First-principles data

| formula | system | method | remark | nuclear quadrupole coupling constant C_Q of ¹⁷O [MHz] |
|---|---|---|---|---|
| amorphous InGaZnO4 (cooled at 270 K/ps) | O atom (bonded to 2 In and 2 Zn; 3.64 Å from the defect) at an O vacancy holding one H (charge -1; as H on metal; the missing O was bonded to 1 In, 1 Ga and 2 Zn; nearest metals Ga at 1.9 Å, In at 2.2 Å, Zn at 2.2 Å, Zn at 2.7 Å and Zn at 3.6 Å) | HSE06 on r²SCAN geometries | such values missed their lab check; a learned potential made the glass; it may ionize in a larger cell; metals trap two of the electrons, and in HSE06 such forms are almost never as stable as charge +1 | -2.63 |